Calculated properties

1. amorphous 3:1:1 indium-gallium-zinc oxide, In atom (with a share of the trapped electrons; neighbours O at 2.21, 2.27, 2.40 and 2.50 Å; nearest metal Zn at 2.63 Å; 2.54 Å from the defect) at interstitial H (charge -1; as a hydroxyl; nearest metals In at 2.5 Å, Zn at 2.7 Å, In at 2.7 Å, In at 2.8 Å and Zn at 3.1 Å): HSE06 ΔSCF on r2SCAN geometries (remark: not checked against measurements; a learned potential made the glass; it may ionize in a larger cell; metals trap two of the electrons, and in HSE06 such forms are almost never as stable as charge +1; without the cell's charged background, about 0.2 eV higher per unit of positive charge) In 3d chemical shift in binding energy, referenced to the average of all In sites in the defect-free film -0.62 eV
2. HfO2, recoil event initiated on the oxygen sublattice, monoclinic baddeleyite structure, axes a < b < c, β = 99°, bonded to 4 Hf, 192-atom cell at 0 K, kicked along [-1 0.34 0.28], 20° from pointing at a bonded neighbour, on a line that passes 0.7 Å from the Hf atom 2.0 Å ahead, one trajectory after a recoil of 29.7 eV: RPBE on r2SCAN geometries (remark: not checked against measurements; the pseudopotentials are a few % off in the closest collision) trajectory maximum of E_pot − E_pot(perfect crystal) 21.63 eV
3. gas-phase reaction SbH2F → SbH + HF: PBE0-D3(BJ) magnitude of the imaginary frequency at the transition state 1346 1/cm, interatomic distance between antimony and hydrogen in the transition state, for the bond that breaks 1.853 Å, interatomic distance between antimony and fluorine in the transition state, for the bond that breaks 2.205 Å, TS F-H bond distance (bond being made) 1.212 Å
4. pristine (111) facet of Cu, ordered monolayer of the phosphonic acid C6H7O3P (R-PO(OH)2 → RPO3H* + ½ H2, R = phenyl), molecules packed at 5.21 per nm², 2 to a cell: optB88-vdW on rev-vdW-DF2 geometries (remark: not checked against measurements; noisy by about 0.05 eV) bare-substrate work function 5.08 eV
5. isolated S⁰–Cl⁰ atom pair, lowest-energy spin-unrestricted solution found: scalar-relativistic r2SCAN N_α − N_β at R = 1.6 Å 1, N_α − N_β at R = 1.8 Å 1
6. polar orthorhombic (Pca21) Hf0.5Zr0.5O2 with Ce on 6.25% of the cation sites, (001) film at 0% biaxial strain, one quasi-random Hf15Zr15Ce2O64 cell, lowest unconstrained path found for polarization reversal in 32 formula units: GGA-PBEsol (remark: not checked against measurements) transition-state energy for polarization switching, relative to the initial polar state 36.2 meV per formula unit
7. hydroxylated monoclinic ZrO2(-111), with 4.5 bridging OH per nm², O atom (in C4H13N2OZr; bonded to H and Zr, and to Zr of the surface) of the adsorbed product of the step O-Zr(NMe2)3* + H2O → O-Zr(NMe2)2(OH)* + HNMe2 (earlier: Zr(NMe2)4 binds at O-H and loses NMe2 as HNMe2), coverage 0.75 per nm²: r2SCAN on r2SCAN+rVV10 geometries (remark: the product may have lower forms) ground-state Bader charge of O -1.33 e, atoms-in-molecules (AIM) charge on O with the core vacancy present and its charge counted -0.84 e, Bader electrons gained by the adsorbate upon core-hole creation (overestimates the charge transfer) 0.22
8. amorphous InGaZnO4 of low density (4.75 g/cm³), O atom (bonded to 2 In, 1 Ga and 1 Zn at 1.85 to 2.26 Å), defect-free, quenched sample 8: r2SCAN with semicore states (remark: such values missed their lab check; a learned potential made the glass) ¹⁷O C_Q 3.51 MHz
9. α-Ga2O3 [R-3c], silver-on-gallium substitution (AgGa): DD-RSH-CAM emission bandwidth at 300 K for hole capture by a center of charge -1 0.64 eV
10. the reaction Ta(N(CH3)2)5(g) + 2 SiH3N(CH3)2(g) → TaSi2(s) + 2 CH3NCH2(g) + 5 HCN(g) + 13/2 H2(g) + 5 CH4(g): r2SCAN+rVV10//rev-vdW-DF2 (remark: this method missed its lab check, putting depositions too far uphill) reaction energy without zero-point or thermal corrections 9.75 eV, free energy change of the reaction at 200 °C, 1 bar of each gas -2.33 eV, free energy change of the reaction at 300 °C, 1 bar of each gas -4.47 eV, free energy change of the reaction at 400 °C, 1 bar of each gas -6.62 eV
11. the gas-phase reaction Rh(EtCp)(chd) → Rh(cyclo[CH2CHCHCHCHCH]) + cyclo[C(CH2CH3)CHCH2CHCH], chd: 1,3-cyclohexadiene: transition-state theory on PBE0-D3(BJ) with Lindemann falloff (remark: the same calculation in ωB97M-V missed its lab check on main-group rates; the saddle lies below the separated products; a ground state's spin is unsure; a bond opens before this saddle, over an unknown barrier) lg(k_upper / s⁻¹) at 300 °C, 100 Pa of N2 -12.6
12. one Ge-for-Si substitution 0.4 Å deep in NbSi2(10-12) with Si termination: rev-vdW-DF2 vertical position of Ge above the clean surface's outermost atoms -0.22 Å, Ge displacement from the ideal lattice site 0.17 Å, d_min(Ge–Si) 2.55 Å, d_min(Ge–Nb) 2.74 Å, Bader net atomic charge Q(Ge) -0.35 e, maximum displacement of the host atoms 0.02 Å
13. amorphous 5:1:6 indium-gallium-zinc oxide, Zn atom (bonded to 4 O; 2.96 Å from the defect) at an O vacancy (charge +2; the missing O was bonded to 2 In and 2 Zn; nearest metals Zn at 2.3 Å, In at 2.4 Å, Zn at 2.5 Å, In at 2.6 Å and Zn at 3.0 Å): r²SCAN (remark: not checked against measurements; a learned potential made the glass; without the cell's charged background, about 0.2 eV higher per unit of positive charge; with the core hole its sign may differ) initial-state Zn 1s binding energy relative to the average for zinc in the defect-free film 0.21 eV, change in the atom's initial-state Zn 1s binding energy on introducing the defect -0.03 eV
14. an adlayer of C6H6 on Si-terminated C54-TiSi2(111), 1.82 nm² cell: rev-vdW-DF2 (remark: at best metastable in rev-vdW-DF2; lies above a mixture of thinner and denser layers in rev-vdW-DF2) electron work function at a surface coverage of 2.8 nm⁻² 4.28 eV, mean atoms-in-molecules (Bader) net charge per adsorbate at 2.8 per square nanometre -0.27 e
15. ordered Hf0.5Zr0.5O2 [Pc], platinum-on-hafnium substitution (PtHf), spin-polarized, total moment 0 μB at charge state 0 and 1 μB at charge state -1: r2SCAN + one-dimensional multiphonon theory with HSE06 coupling (remark: the host also self-traps holes; other routes probably dominate; depends on where the coupling is taken; such values missed their lab check badly, and real capture can be far faster) hole capture cross-section σ_p at 300 K via direct multiphonon emission, defect charge q = -1 before capture 2.7e-15 cm²
16. methylated amorphous SiO2 (a model of SiOCH), with 2.8 Si-CH3 and 1.4 OH per nm², reaction CoCp(CO)2 → Co(C5H5)(CO)* + CO (CoCp(CO)2 = dicarbonyl(cyclopentadienyl)cobalt), 1.45 nm² cell, gas at 10 Pa: transition-state theory on ωB97M-V//r2SCAN+rVV10 (remark: r2SCAN+rVV10 missed its lab check on sticking probabilities; one patch of a glass that a learned potential made; the slab may have a lower form; with estimated vibrations) lg(r_net / s⁻¹) per site, competing pathways excluded, T = 150 °C -13.3, lg(r_net / s⁻¹) per site, competing pathways excluded, T = 250 °C -10.9, lg(r_net / s⁻¹) per site, competing pathways excluded, T = 350 °C -9.2, lg(r_net / s⁻¹) per site, competing pathways excluded, T = 450 °C -8.0